Simulation summary

rutile SnO2(110), initially bare, after 14.0 H per nm² were adsorbed, reaction H(g) → H(surface), periodic surface cell, 1.29 nm² in area / rev-vdW-DF2//r2SCAN+rVV10 (remark: not checked against measurements; a rebuilt layer, which a real surface needn't reach; electrons probably enter the slab's conduction band, so it's sensitive to the cell and method; sensitive to the slab's thickness) / mean energy change of the reaction on going from zero to this coverage: -2.94 eV
quartz-type GeO2, oxygen vacancy neighboring the germanium vacancy, charge +1, spin 1/2, about C1 symmetry, nucleus: O with 1 Ge at 1.77 Å, with the most spin / HSE06 / oxygen-17 hyperfine interaction tensor eigenvalue closest to zero: 101 MHz / ¹⁷O principal hyperfine coupling constant (middle by magnitude): 104 MHz / largest-magnitude principal value of the ¹⁷O hyperfine tensor: -313 MHz / core contribution to the ¹⁷O Fermi contact term: 118 MHz
monoclinic HfO2 (space group P21/c), interstitial lithium atom neighboring an yttrium dopant on a hafnium site, charge +1, spin 1/2, about C1 symmetry, nucleus: O with 2 Hf at 2.01 to 2.09 Å and 1 Y at 2.16 Å, 2.9 Å from the atom with the most spin / HSE06 (remark: a lower, rearranged state exists) / p-orbital spin population in the atom's PAW sphere: 0.021 electrons
SiO2(101) (α-cristobalite, 4.9 single silanols/nm²), reaction Zr-O-H* + InMe3 → Zr-O-InMe2* + CH4 (next cycle's ligand exchange; following O-H* + ZrCl4 → O-ZrCl3* + HCl and then O-ZrCl3* + H2O → O-ZrCl2(OH)* + HCl and then O-ZrCl2(OH)* + H2O → O-ZrCl(OH)2* + HCl and then O-ZrCl(OH)2* + H2O → O-Zr(OH)3* + HCl; the grafted Zr is bonded to one O and one OH of the surface), simulation box cross-sectional area: 1.63 nm2 / r2SCAN+rVV10 (remark: not checked against measurements; other bonds change too) / overall reaction energy ΔE (isolated reactants → isolated products): -1.79 eV / relative energy of the adsorbed product state before desorption (separated reactants = 0): -1.93 eV / gaseous product desorption energy: 0.13 eV
SiH2Cl2* dissociation into SiHCl2* and H* on Si-terminated NbSi2(10-12) with 6.5 preadsorbed Br atoms per nm², slab area 1.53 × 10⁻¹⁴ cm² per cell / rev-vdW-DF2 (remark: not checked against measurements; the surface itself rearranges; an adsorbed state may be short-lived) / ΔE_rxn (species adsorbed separately): 0.39 eV
second transition structure along the aqueous reaction pathway for F⁻-mediated Si–O scission in SiO2 modeled as a Si(OH)2F-OSi(OH)3 cluster, 4 further explicit waters, etchant at 1 mol/L, associative path; at this point: Si-O breaks / B3LYP-D4/C-PCM / length of the Si–O bond to the leaving group: 2.562 angstrom / unsigned wavenumber of the imaginary mode: 68 cm^-1
amorphous In-Ga-Zn oxide (In:Ga:Zn = 1:4:1), Ga atom (bonded to 4 O; 2.26 Å from the defect) at an O vacancy (charge +2; the missing O was bonded to 3 Ga; nearest metals Ga at 2.3 Å, Ga at 2.3 Å, Ga at 2.9 Å, Zn at 3.0 Å and Ga at 3.0 Å) / LAK on r2SCAN geometries (remark: such values missed their lab check; a learned potential made the glass; includes a lasting rearrangement of the glass) / ⁷¹Ga quadrupole coupling C_Q (eQV_zz/h): 22.7 MHz
non-crystalline In–Ga–Zn oxide with [In]:[Ga]:[Zn] = 1:3:6, O atom (neighbours Ga at 1.88 Å (which has 4 O), Zn at 1.97 Å (4 O), Zn at 2.04 Å (3 O), In at 2.13 Å (5 O); 2.62 Å from the defect) at an O vacancy holding one H (charge +1; as H on metal; the missing O was bonded to 1 Ga and 3 Zn; nearest metals Zn at 1.8 Å, Zn at 1.8 Å, Zn at 2.7 Å, Zn at 2.9 Å and Ga at 2.9 Å) / r2SCAN (remark: such values missed their lab check; a learned potential made the glass; includes a lasting rearrangement of the glass) / oxygen-17 quadrupolar coupling C_Q: 2.02 MHz / quadrupolar asymmetry: 0.48
InP, antimony dopant on an indium site, total spin moment of 0 μB in the +2 charge state and 1 μB in the +1 charge state / HISS (remark: such values missed their lab check) / Franck–Condon energy EFC in final charge state +2, from the ground-state geometry of initial charge state +1: 0.31 eV / Huang–Rhys factor in charge state +2, starting from the geometry of charge state +1: 11 / effective harmonic phonon energy of the q = +2 potential energy curve in the +2/+1 configuration coordinate diagram: 26 meV / Franck–Condon energy EFC in final charge state +1, from the ground-state geometry of initial charge state +2: 0.31 eV / Huang–Rhys factor in charge state +1, starting from the geometry of charge state +2: 12 / effective harmonic phonon energy of the q = +1 potential energy curve in the +2/+1 configuration coordinate diagram: 25 meV
chlorine-passivated Si0.5Ge0.5(100)-2×1 surface (one Cl on each dimer atom), surface Ge atom (bonded to H and 3 Si; 2.0 Å below the adsorbate-free surface's top heavy atom) beside reacted SiH3(NiPr2) (split into C6H16ClNSi (with Cl from the slab, with no bond to the surface) and H (on Ge)), adsorption density 0.82 nm⁻² / r2SCAN ΔSCF on r2SCAN+rVV10 geometries (remark: its lab check passed, but had no case like this; one random arrangement of the alloy; a 3p hole stands in for the 3d one; other products may be lower) / binding energy Eb of the germanium 3d5/2 level with respect to the vacuum level of the surface without adsorbates (calibrated to one measured line): 35.07 eV / binding energy offset of the germanium 3d5/2 photoemission peak from the substrate's own peak: 0.09 eV / initial-state term of ΔEB(Ge 3d5/2) relative to the substrate line: -0.13 eV / final-state component of the Ge 3d5/2 CLS (referenced to the substrate line): 0.22 eV
a-In-Zn-O (cation ratio In:Zn = 1:2), Zn atom (bonded to 5 O; 2.35 Å from the defect) at interstitial H (charge +1; as a hydroxyl; nearest metals Zn at 2.4 Å, Zn at 2.5 Å, Zn at 2.5 Å, In at 2.6 Å and Zn at 2.6 Å) / HSE06 on r2SCAN geometries (remark: such values missed their lab check; a learned potential made the glass; the sign means little, as η is near 1) / ⁶⁷Zn quadrupole coupling constant (C_Q): -22.7 MHz
W self-diffusion along the coincidence interface of W(001) with TiN(001), matched at 8:9 surface cells, rotated by 45°, TiN strained by -0.2% and -0.2% / RPBE (remark: the same calculation in r2SCAN missed its lab check; an idealized interface) / energy barrier for tungsten-vacancy migration parallel to [010]: 2.70 eV / energy barrier for tungsten-vacancy migration parallel to [-100]: 2.70 eV
reaction Rh(acac)(cod)* → Rh(cyclo[CH2CH2CHCHCH2CHCHCH])(acac)* + H* on Rh(211) precovered with 11.2 H per nm², 1.78 nm² cell, acac: acetylacetonate, cod: 1,5-cyclooctadiene / RPBE//rev-vdW-DF2 (remark: the reactant is unbound in this method, so this means little) / intrinsic activation energy of the surface step, from the adsorbed reactant: 0.68 eV
carbon-doped oxide (SiCOH) with one CH3 for every three Si (amorphous Si30C10O55H30 model), reaction Si-O + H2S → Si-SH + H-O of one molecule with one Si-O bond, at a typical Si–O–Si linkage of 137°, breaking bond 1.62 Å, target Si bonded to 4 O, leaving O to 2 Si / r2SCAN+rVV10 (remark: the glass is a bond-switching model; rough, as the saddle's unstable mode wasn't resolved; the attacked bond doesn't fully break) / zero-point correction to ETS, with the free gas and the empty glass as reference: 0.06 eV
amorphous In2O3, O atom (bonded to 4 In; to 3 In without the defect; 2.90 Å from the defect) at interstitial H (charge -1; as a hydroxyl; nearest metals In at 2.6 Å, In at 2.7 Å, In at 2.7 Å, In at 2.7 Å and In at 2.9 Å) / LAK on r2SCAN geometries (remark: such values missed their lab check; a learned potential made the glass; it may ionize in a larger cell; metals trap two of the electrons, and in HSE06 such forms are almost never as stable as charge +1) / oxygen-17 quadrupolar coupling C_Q: 2.57 MHz
beta-Ga2O3 (space group C2/m), beryllium dopant on a gallium site, charge 0, spin 1/2, on the Ga site with 4 O at a mean 1.84 Å, about Cs symmetry, nucleus: Ga with 4 O at 1.83 to 1.87 Å, 3.36 Å from the atom with the most spin, mean of 2 alike / HSE06 / CQ(⁶⁹Ga): 22.1 MHz / η_EFG: 0.23 / site spin magnetisation (Voronoi-cell integration): 0.000 electrons